{"compound": "ZrO2", "space_group": "P42/nmc", "system": "Au on Zr's site", "method": "DD-RSH-CAM", "remark": "this charge state isn't settled", "shortest Au–O separation, defect charge -3 [Å]": 2.39, "displacement of Au from the lattice site in charge state -3 [Å]": 0.00}